Computed values

[LAK + Landauer transport] N at the Σ5 symmetric tilt GB in bcc W with boundary plane (310) and tilt axis [001], interstitial solute, 3.15×10¹⁴ atoms/cm² (remark: the same calculation in r2SCAN missed its lab check on pure metals' clean boundaries; the solute changed the boundary's structure; may not be converged): increase in resistance-area product over the clean boundary = 0.080 fΩ m², Sharvin-corrected specific resistance = 1.37 fΩ m², average electron reflection coefficient = 51.2 %, Landauer conductance per unit area = 0.3738 ×10¹⁵ S/m²
[r2SCAN + Landauer transport] Mg in the Σ19 (331)[1-10] symmetrical tilt grain boundary of fcc Cu, substitutional solute on the Cu site, 0.9 atoms nm⁻² (remark: this method missed its lab check on pure metals' clean boundaries; may not be converged): increase in resistance-area product over the clean boundary = -0.002 fΩ m², Sharvin-corrected specific resistance = 0.253 fΩ m², average electron reflection coefficient = 22.6 %, Landauer conductance per unit area = 0.8947 ×10¹⁵ S/m²
[PBEsol with spin–orbit coupling + Landauer transport] W at the Σ9 (221)[1-10] symmetric tilt boundary in face-centred cubic Ir, substitutional solute on the Ir site, 2.25 atoms nm⁻² (remark: the same calculation in r2SCAN missed its lab check on pure metals' clean boundaries; may not be converged): increase in resistance-area product over the clean boundary = 0.112 fΩ m², Sharvin-corrected specific resistance = 0.783 fΩ m², average electron reflection coefficient = 59.5 %, Landauer conductance per unit area = 0.7589 ×10¹⁵ S/m²